Simulation summary

Q: What does rVV10 give for tetragonal Hf₃Ta₅V₄ (I4mm) (remark: doubtful: it includes the strain energy of another functional's geometry)?
A: The energy of mixing from Ta2V and Hf2V in the P4/nmm structure is 42.08 meV/atom.

Task: estimate the optB88-vdW result for tetragonal Hf₅Ta₃V₄ (I4mm) (remark: doubtful: it includes the strain energy of another functional's geometry).
Answer: energy of mixing from Ta2V and Hf2V in the P4/nmm structure 27.18 meV/atom